Task: estimate the r²SCAN+rVV10 result for antimony(0001) on top of aluminum fluoride (11−20).
Answer: interlayer distance at the interface 2.19 Å

Task: estimate the r²SCAN+rVV10 result for chromium(110) on top of barium fluoride (111).
Answer: interlayer distance at the interface 1.88 Å

Q: What does r²SCAN+rVV10 give for copper(001) on top of zinc metatitanate (10−14)?
A: The interlayer distance at the interface is 1.44 Å.

Q: What does r²SCAN+rVV10 give for Bi(0001) on CaSnO3(001) (orthorhombic perovskite structure)?
A: The interlayer distance at the interface is 2.36 Å.

Task: estimate the r²SCAN+rVV10 result for gold(111) on top of N-ended Ti3AlN(111).
Answer: interlayer distance at the interface 1.82 Å

Q: What does r²SCAN+rVV10 give for copper(111) on top of molybdenum trioxide (100)?
A: The interlayer distance at the interface is 1.62 Å.

Task: estimate the r²SCAN+rVV10 result for platinum(001) on top of molybdenum trioxide (100).
Answer: interlayer distance at the interface 1.87 Å

Q: What does r²SCAN+rVV10 give for gold(111) on top of Zr-ended zirconium tin carbide (0001)?
A: The interlayer distance at the interface is 2.29 Å.

Task: estimate the r²SCAN+rVV10 result for palladium(111) on top of magnesium titanate (0001).
Answer: interlayer distance at the interface 2.16 Å

Task: estimate the r²SCAN+rVV10 result for zinc(0001) on top of tin dioxide (101).
Answer: interlayer distance at the interface 2.27 Å

Q: What does r²SCAN+rVV10 give for palladium(001) on top of magnesium silicon nitride (010)?
A: The interlayer distance at the interface is 1.59 Å.

Q: What does r²SCAN+rVV10 give for nickel(001) on top of diplatinum silicide (112)?
A: The interlayer distance at the interface is 1.80 Å.

Task: estimate the r²SCAN+rVV10 result for cadmium(0001) on top of bixbyite-structured indium oxide (110).
Answer: interlayer distance at the interface 2.40 Å

Task: estimate the r²SCAN+rVV10 result for CuPd(110) on LiYF4(112) (scheelite structure).
Answer: interlayer distance at the interface 2.12 Å

Task: estimate the r²SCAN+rVV10 result for Ag(111) on HfC(110) (rock salt structure).
Answer: interlayer distance at the interface 2.29 Å